When the (110) surface of SnSiGe$_{2}$ (space group Imm2) (hydrogen-terminated film, 7.8 Å thick) is calculated with r2SCAN, the slab thickness between the outermost non-H nuclei is 7.460 Å and the shortest distance between non-H atoms is 2.372 Å. When the (10-11) surface of GeSi$_{5}$ (space group R32) (hydrogen-terminated film, 11.1 Å thick) is calculated with HSE06, the slab thickness between the outermost non-H nuclei is 10.54 Å and the shortest distance between non-H atoms is 2.340 Å. When the (100) surface of Sn$_{3}$Ge$_{4}$ (space group C2/m) (hydrogen-terminated film, 14.1 Å thick) is calculated with r2SCAN, the slab thickness between the outermost non-H nuclei is 13.39 Å and the shortest distance between non-H atoms is 2.443 Å. When the (001) surface of SiSn (space group P4$_{3}$22) (hydrogen-terminated film, 7.4 Å thick) is calculated with HSE06, the slab thickness between the outermost non-H nuclei is 6.094 Å and the shortest distance between non-H atoms is 2.345 Å. We ran HSE06 on the (010) surface of SiGe (space group P21/m) (5.9 Å film, hydrogen-capped) and found that its slab thickness between the outermost non-H nuclei is 3.981 Å and its shortest distance between non-H atoms is 2.347 Å. When the (100) surface of Ge (space group P43212) (14.8 Å film, hydrogen-capped) is calculated with r2SCAN, the slab thickness between the outermost non-H nuclei is 13.91 Å and the shortest distance between non-H atoms is 2.446 Å. When the (110) surface of Ge$_{3}$Si (space group I-42d) (hydrogen-terminated film, 4.0 Å thick) is calculated with HSE06, the slab thickness between the outermost non-H nuclei is 1.972 Å and the shortest distance between non-H atoms is 2.384 Å.